With r²SCAN+U, we obtain for Mn13O16(PO4)2 (space group F222, #22) a volume of 10.7 Å³/atom.

With r²SCAN+rVV10, we obtain for BPTeSe3 (space group P-1, #2) a volume of 26.2 Å³/atom.

With DFT (r2SCAN), we obtain for La2Mg3N4 (space group C2/c, #15) a volume of 15.0 Å³/atom.

With DFT (r2SCAN), we obtain for HfNbC (space group Pmn21, #31) a volume of 15.2 Å³/atom.

With DFT (r2SCAN), we obtain for Cs15Bi(PO4)4Se4 (space group P1, #1) a volume of 28.1 Å³/atom.

Calculations on Rb4Ho4TcGe (space group P-1) with DFT (r2SCAN) yield a volume of 69.2 Å³/atom.

Calculations on Be2(BO3)(NO3) (space group Ama2, #40) with r²SCAN+rVV10 yield a volume of 10.7 Å³/atom.

Calculations on Ni3In2O6 (space group C2/m, #12) with r²SCAN+U yield a volume of 11.2 Å³/atom.

With r²SCAN+rVV10, we obtain for NaAlO2 (sodium metaaluminate) (space group I-42d, #122) a volume of 12.0 Å³/atom.

Calculations on Nb2O3 (space group P4) with DFT (r2SCAN) yield a volume of 12.2 Å³/atom.

With DFT (r2SCAN), we obtain for ZrTi3Cr2Mn3Fe3 (space group P3m1, #156) a volume of 13.9 Å³/atom.

With DFT (r2SCAN), we obtain for Ag2Zn2SiO5 (space group P1, #1) a volume of 13.8 Å³/atom.